First-principles data

Calculations on C on the B site in h-boron nitride (at the measured lattice, charge -1, atom: B with 3 N at 1.43 to 1.46 Å, 2.5 Å from the defect) with HSE06 ΔSCF on r2SCAN geometries (remark: such values missed their lab check, which had only other elements) yield a B 1s BE shift vs. pristine crystal of -1.75 eV.